Computed values

Within r2SCAN+rVV10, rhombohedral Mg<sub>3</sub>Ga<sub>2</sub>Se<sub>6</sub> (#146) is found to have an energy above hull of 55 meV/atom, a cohesive energy of 3.59 eV/atom and a density of 3.98 g/cm³. rhombohedral CsTe<sub>2</sub>O<sub>6</sub> (#166) was studied in r2SCAN shifted to the HSE06 gap, where its refractive index at long wavelengths equals 2.33, its electronic permittivity equals 5.41, its refractive index at 589 nm equals 2.81, its birefringence at long wavelengths equals 0.342, its birefringence at 589 nm equals 0.024 and its onset of direct absorption at 1 per μm equals 1.55 eV.